Simulation summary

With r2SCAN+rVV10, we obtain for NaBa3In (Cmcm, orthorhombic) a shear modulus G of 9 GPa and a Young's modulus (Y) of 22 GPa.

Calculations on Mg2IrGe2 (C2/m, monoclinic) with r²SCAN yield a shear modulus G of 35 GPa and a Young's modulus (Y) of 93 GPa.

With r2SCAN+rVV10, we obtain for LuRhGe2 (Immm, orthorhombic) a shear modulus G of 49 GPa and a Young's modulus (Y) of 132 GPa.

With r²SCAN, we obtain for BaLa2(Te3O8)(TeO3)2 (C2/c) a shear modulus G of 27 GPa and a Young's modulus (Y) of 69 GPa.

With r²SCAN, we obtain for LaYS3 (P21/m) a shear modulus G of 37 GPa and a Young's modulus (Y) of 96 GPa.

Calculations on Y3AlN (Pm-3m, cubic) with PBEsol yield a shear modulus G of 71 GPa and a Young's modulus (Y) of 171 GPa.

Calculations on MgAg5Zn4 (P4/mmm, tetragonal) with r²SCAN yield a shear modulus G of 32 GPa and a Young's modulus (Y) of 86 GPa.

Calculations on Y2IrGe (Amm2, orthorhombic) with r²SCAN yield a shear modulus G of 36 GPa and a Young's modulus (Y) of 97 GPa.

With r2SCAN+rVV10, we obtain for AsSe2 (C2/m) a shear modulus G of 13 GPa and a Young's modulus (Y) of 34 GPa.

Calculations on Sc3PN (Pnma, orthorhombic) with r²SCAN yield a shear modulus G of 79 GPa and a Young's modulus (Y) of 196 GPa.

Calculations on Hf7ZrO16 (P1, triclinic) with r²SCAN yield a shear modulus G of 117 GPa and a Young's modulus (Y) of 298 GPa.

With r2SCAN+rVV10, we obtain for Ag2ZnSnS4 (I-42m) a shear modulus G of 17 GPa and a Young's modulus (Y) of 46 GPa.

Calculations on FePS (P21/c) with r²SCAN yield a shear modulus G of 150 GPa and a Young's modulus (Y) of 349 GPa.

With r²SCAN, we obtain for ErCuAs2 (P4/nmm, tetragonal) a shear modulus G of 52 GPa and a Young's modulus (Y) of 134 GPa.

With r²SCAN, we obtain for MgCdZn2O4 (Pm, monoclinic) a shear modulus G of 34 GPa and a Young's modulus (Y) of 95 GPa.

Calculations on ScVSi (Pmmn, orthorhombic) with r2SCAN+rVV10 yield a shear modulus G of 62 GPa and a Young's modulus (Y) of 158 GPa.

With r²SCAN, we obtain for BaAlF5 (P212121, orthorhombic) a shear modulus G of 28 GPa and a Young's modulus (Y) of 70 GPa.

Calculations on Sr2Al2O5 (Ima2, orthorhombic) with r²SCAN yield a shear modulus G of 64 GPa and a Young's modulus (Y) of 166 GPa.

With r²SCAN, we obtain for Y2ThCo (Pnma, orthorhombic) a shear modulus G of 28 GPa and a Young's modulus (Y) of 72 GPa.

With r2SCAN+rVV10, we obtain for AgS2O6F2 (P21/c, monoclinic) a shear modulus G of 6 GPa and a Young's modulus (Y) of 17 GPa.

Calculations on Ba2Mg6Ge3 (P-62m) with r²SCAN yield a shear modulus G of 31 GPa and a Young's modulus (Y) of 75 GPa.

With r²SCAN, we obtain for CuMnTiS4 (Imma, orthorhombic) a shear modulus G of 34 GPa and a Young's modulus (Y) of 91 GPa.

Calculations on Ti3Si2 (P4/mbm, tetragonal) with r²SCAN yield a shear modulus G of 113 GPa and a Young's modulus (Y) of 271 GPa.

Calculations on Nd2Nb3Si4 (P21/c, monoclinic) with r²SCAN yield a shear modulus G of 92 GPa and a Young's modulus (Y) of 225 GPa.